Calculated properties

NaCl-type aluminum phosphide | RPBE | mean atomic volume 16.6 Å³/atom
TaMo3S6Se2 [Pm], -2% biaxial strain in the (001) plane | GFN1-xTB (tight binding) | DOS near EF (about ±0.4 eV) 0.344 states/eV per atom